Computed values

| crystal | space group | system | method | result | expt. |
|---|---|---|---|---|---|
| La5Pb3O | I4/mcm | - | r²SCAN | largest atomic moment 0.06 μB; magnetisation 0.04 T; size of the spin polarisation at Fermi level 65 % | - |
| Cu₂O₄Sr | I4₁/a | - | r²SCAN | shear modulus 48 GPa; Young's modulus 126 GPa | - |
| N₂TaZr | R-3m | - | r²SCAN | net magnetic moment 0.00 μB per atom | - |
| Mn2Sb2O7 | Fd-3m | (110) surface | r2SCAN+U | surface energy 1.08 J/m² | - |
| Hf2Al3C4 | P63/mmc | - | r²SCAN | volume 11.7 Å³ per atom | - |
| AgBiK₂ | Cmcm | - | r2SCAN+rVV10 | formation energy -0.40 eV per atom | - |
| B2 osmium monosilicide | - | - | r²SCAN | formation energy -0.34 eV per atom | OsSi (P213): formation enthalpy = -65.2 kJ/mol (298 K) |
| Se₂₆SiTa₅₂ | P4 | - | r2SCAN+D4 | net magnetic moment 0.00 μB per atom | - |